- monoclinic TaSi$_3$C$_4$ (space group Pm), pressure: 3 GPa: AM05 density of states N(E) averaged over approximately E$_F$ ± 0.2 eV 0.309 states/eV per atom
- hcp Ta (space group P6$_3$/mmc): PBEsol+SOC density of states N(E) averaged over approximately E$_F$ ± 0.2 eV 1.327 states/eV per atom
- tetragonal TiAu$_2$ (space group I4/mmm), +1.6% equibiaxial strain in (001), other strain components zero: LDA density of states N(E) averaged over approximately E$_F$ ± 0.2 eV 0.731 states/eV per atom, mean carrier speed at the Fermi energy 1.550 10⁵ m/s, largest atomic spin magnetic moment 0.000 μB
- rhombohedral GaVGe$_2$ (space group R3m), in the InVGe$_2$ lattice: revPBE density of states N(E) averaged over approximately E$_F$ ± 0.2 eV 0.545 states/eV per atom, mean carrier speed at the Fermi energy 3.756 10⁵ m/s